Computed values

| Crystal | System | Functional | Remark | Result |
|---|---|---|---|---|
| Si–O bond scission in Si(OH)₂F-OSiH₃, a molecular model of SiO₂, via acidic hydrolysis with H₃O⁺ in water | microsolvated by 6 extra waters, 1 mol/L etchant, associative route | ωB97M-V/SMD//B3LYP-D4 | this method missed its lab check; probably too high, as the hydronium must stay beside the bond | ΔG‡ at 25 °C (maximum rise in G from the reactants or any prior minimum) 64.2 kJ/mol; decadic logarithm of the Eyring–Polanyi rate per bond in s⁻¹ at 25 °C with etchant at 1 mol dm⁻³ 1.6; Eyring log(k_2/M⁻¹ s⁻¹) per bond at 25 °C and infinite dilution 1.6 |
| aqueous reaction Si(OH)₃-NHSiH₃ + HF + H₃O⁺ (Si–N cleavage, silicon nitride cluster model) | extra explicit H2O: 3, etchant: 1 mol/L, preassociated, mechanism: associative | PBE0-D3(BJ)/SMD//B3LYP-D4 | this method missed its lab check; ωB97M-V's Si-N barriers are far below those from measured etch rates | ΔG‡ at 25 °C (maximum rise in G from the reactants or any prior minimum) 31.7 kJ/mol; log10 of the pseudo-first-order Eyring rate constant per bond in s⁻¹ at 25 °C and 1 mol/L preassociated etchant 7.2 |
| cleavage of the Si–N bond of the silicon nitride cluster model Si(NH₂)₂F-N(SiH₃)₂ by H₃PO₄ in aqueous solution | microsolvated by 3 extra waters, 1 mol/L etchant, associative route | ωB97M-V/C-PCM//B3LYP-D4 | this method missed its lab check; probably overstates the barrier, as another protonated group would leave first; ωB97M-V's Si-N barriers are far below those from measured etch rates | ΔG‡ at 25 °C (maximum rise in G from the reactants or any prior minimum) 55.7 kJ/mol; decadic logarithm of the Eyring–Polanyi rate per bond in s⁻¹ at 25 °C with etchant at 1 mol dm⁻³ 3.0 |
| Si–O bond cleavage in Si(OH)₂F-OSiH₃ (a cluster model of SiO₂) by HCl in aqueous solution | with 3 extra waters treated explicitly, 1 mol L⁻¹ preassembled etchant, direct pathway involving no adduct | PBE0-D3(BJ)/SMD//B3LYP-D4 | this method missed its lab check | ΔG‡ at 25 °C (maximum rise in G from the reactants or any prior minimum) 91.3 kJ/mol; log10 of the pseudo-first-order Eyring rate constant per bond in s⁻¹ at 25 °C and 1 mol/L preassociated etchant -3.2 |
| Si–C bond cleavage by aqueous HF₂⁻ in the low-k organosilicate cluster model Si(OSiH₃)(OH)₂-CH₃ | microsolvated by 3 extra waters, 1 mol/L etchant, associative route | LC-ωPBE-D3(BJ)/SMD//B3LYP-D4 | this method missed its lab check | ΔG‡ at 25 °C (maximum rise in G from the reactants or any prior minimum) 159.6 kJ/mol; decadic logarithm of the Eyring–Polanyi rate per bond in s⁻¹ at 25 °C with etchant at 1 mol dm⁻³ -15.2 |
| aqueous cleavage of the Si-H bond of Si(SiH3)(PH2)(OH)-H (a cluster model of silicon with phosphorus) by F⁻ | explicit solvation by 3 further H2O, 1 mol dm⁻³ etchant, associative mechanism as an alternative to the lowest route found | r2SCAN-D4/SMD//B3LYP-D4 | this method missed its lab check | ΔG‡ at 25 °C (maximum rise in G from the reactants or any prior minimum) 65.1 kJ/mol |
| aqueous cleavage of the Si-N bond of SiCl(OH)2-NHSiH3 (a cluster model of nitride with leftover Cl) by HF | microsolvated by 3 extra waters, 1 mol/L etchant, associative route | PBE0-D3(BJ)/SMD//B3LYP-D4 | this method missed its lab check; ωB97M-V's Si-N barriers are far below those from measured etch rates | ΔG‡ at 25 °C (maximum rise in G from the reactants or any prior minimum) 44.7 kJ/mol; decadic logarithm of the Eyring–Polanyi rate per bond in s⁻¹ at 25 °C with etchant at 1 mol dm⁻³ 5.0 |
| cleavage of the Ge–O bond by aqueous OH⁻ in the GeCl(OH)₂-OGeH₃ cluster model of GeO₂ | microsolvated by 3 extra waters, 1 mol/L etchant, associative route | ωB97M-V/C-PCM//B3LYP-D4 | this method missed its lab check | ΔG‡ at 25 °C (maximum rise in G from the reactants or any prior minimum) 64.6 kJ/mol; decadic logarithm of the Eyring–Polanyi rate per bond in s⁻¹ at 25 °C with etchant at 1 mol dm⁻³ 1.5 |
| aqueous cleavage of the B-O bond of B(OH)2-OSi(OH)3 (a cluster model of borosilicate glass) by HF with H3PO4 | extra explicit H2O: 3, etchant: 1 mol/L, preassociated, mechanism: associative | LC-ωPBE-D3(BJ)/SMD//B3LYP-D4 | this method missed its lab check | ΔG‡ at 25 °C (maximum rise in G from the reactants or any prior minimum) 54.9 kJ/mol; log10 of the pseudo-first-order Eyring rate constant per bond in s⁻¹ at 25 °C and 1 mol/L preassociated etchant 3.2 |
| aqueous reaction Zn(OH)(H₂O)₂-OIn(OH)₂(H₂O) + HCl (Zn-O scission, cluster model of In, Ga, Zn or Sn oxide, e.g. IGZO, ITO) | 1 M pre-complexed etchant, +3 explicit H2O, new metal-ligand bond forms first | LC-ωPBE-D3(BJ)/SMD//B3LYP-D4 | this method missed its lab check; the metal has fewer neighbors than in many solids, so may react far more easily than its film; the metal may hold too few waters; ωB97M-V's barriers on metals are below measured ones; forms with a further bridge, which can be much lower, were left out | ΔG‡ at 25 °C (maximum rise in G from the reactants or any prior minimum) 30.1 kJ/mol; log10 of the pseudo-first-order Eyring rate constant per bond in s⁻¹ at 25 °C and 1 mol/L preassociated etchant 7.5 |
| the aqueous cleavage of the Si-Cl bond of Si(OSiH3)(OH)2-Cl (a cluster model of SiO2 with leftover Cl) by water (helped by HF) | 3 further explicit waters, etchant at 1 mol/L, associative path | PBE0-D3(BJ)/SMD//B3LYP-D4 | this method missed its lab check | ΔG‡ at 25 °C (maximum rise in G from the reactants or any prior minimum) 50.4 kJ/mol; decadic logarithm of the Eyring–Polanyi rate per bond in s⁻¹ at 25 °C with etchant at 1 mol dm⁻³ 4.0 |
| Si–O bond cleavage in Si(OSiH₃)₂(OH)-OSiH₃ (a cluster model of SiO₂) by NH₃ in aqueous solution | microsolvated by 3 extra waters, 1 mol/L etchant, associative route | r2SCAN-D4/SMD//B3LYP-D4 | this method missed its lab check | ΔG‡ at 25 °C (maximum rise in G from the reactants or any prior minimum) 100.9 kJ/mol; decadic logarithm of the Eyring–Polanyi rate per bond in s⁻¹ at 25 °C with etchant at 1 mol dm⁻³ -4.9 |
| cleavage of the Si–N bond by aqueous HF₂⁻ in the Si(OH)₃-NHBH₂ cluster model of SiBN | microsolvated by 3 extra waters, 1 mol/L etchant, associative route | DLPNO-CCSD(T)/CBS//B3LYP-D4 plus ωB97M-V/SMD solvation | this method missed its lab check; ωB97M-V's Si-N barriers are far below those from measured etch rates | ΔG‡ at 25 °C (maximum rise in G from the reactants or any prior minimum) 67.3 kJ/mol; decadic logarithm of the Eyring–Polanyi rate per bond in s⁻¹ at 25 °C with etchant at 1 mol dm⁻³ 1.0 |
| SiH₂-Si + HO₂⁻ reaction (aqueous Si-Si oxidation, Si(100) modeled as an edge of the H-terminated Si10 cage) | 3 additional explicit water molecules, 1 M etchant, stepwise oxidation | ωB97M-V/C-PCM//B3LYP-D4 | this method missed its lab check | ΔG‡ at 25 °C (maximum rise in G from the reactants or any prior minimum) 39.0 kJ/mol; decadic logarithm of the Eyring–Polanyi rate per bond in s⁻¹ at 25 °C with etchant at 1 mol dm⁻³ 6.0 |
| Si–Cl bond cleavage in Si(OH)₃-Cl by OH⁻ in aqueous solution | direct mechanism with no adduct intermediate, 3 additional explicit waters, etchant concentration 1 mol/L | ωB97M-V/C-PCM//B3LYP-D4 | this method missed its lab check | ΔG‡ at 25 °C (maximum rise in G from the reactants or any prior minimum) 39.5 kJ/mol; decadic logarithm of the Eyring–Polanyi rate per bond in s⁻¹ at 25 °C with etchant at 1 mol dm⁻³ 5.9 |
| H₃PO₄-facilitated splitting of the Si–N linkage of SiH(OH)₂-NHSiH₃ (a molecular model of silicon nitride) by water in aqueous media | microsolvated by 3 extra waters, 1 mol/L etchant, associative route | ωB97M-V/C-PCM//B3LYP-D4 | this method missed its lab check; ωB97M-V's Si-N barriers are far below those from measured etch rates | ΔG‡ at 25 °C (maximum rise in G from the reactants or any prior minimum) 46.1 kJ/mol; decadic logarithm of the Eyring–Polanyi rate per bond in s⁻¹ at 25 °C with etchant at 1 mol dm⁻³ 4.7 |